Calculated properties

Calculations on Ag2BaAs2 in I4/mmm with r²SCAN yield a states at the Fermi level of 0.31 per eV per atom.

Calculations on Cu3Hf5 in P4/mmm with r²SCAN yield a states at the Fermi level of 0.65 per eV per atom.

Calculations on PtIr2La5 in Cmcm with r²SCAN yield a states at the Fermi level of 0.64 per eV per atom.

With r²SCAN, we obtain for Ni5Co in P-6m2 a states at the Fermi level of 1.21 per eV per atom.

With r²SCAN, we obtain for ordered Hf0.5Zr1.5CSe in P3m1 a states at the Fermi level of 0.17 per eV per atom.

With r²SCAN, we obtain for HgNi2S3 in P-3m1 a states at the Fermi level of 0.18 per eV per atom.

Calculations on MnMo3 in Pm-3n with r²SCAN yield a states at the Fermi level of 0.91 per eV per atom.

Calculations on V3Fe5 in Cmmm with r²SCAN yield a states at the Fermi level of 0.61 per eV per atom.